Calculated properties

Compound; Symmetry; Case; Theory; Remark; Result
TiWO4; I41md; +0.8% biaxial strain in the (001) plane; r2SCAN; -; strain along the (001) plane normal -0.823 %
Al3Ni; Pmmm; +0.8% biaxial strain in the (001) plane; vdW-DF; -; mean atomic volume 14.8 A^3/atom
Hg6TeS3Se2; -; 2D sheet, +0.8% biaxial strain in its plane; SCAN; doubtful; valence band maximum below the vacuum level 5.44 eV
V2Mn3CoPb2; R3m; -; r2SCAN; -; E_form 0.50 eV atom⁻¹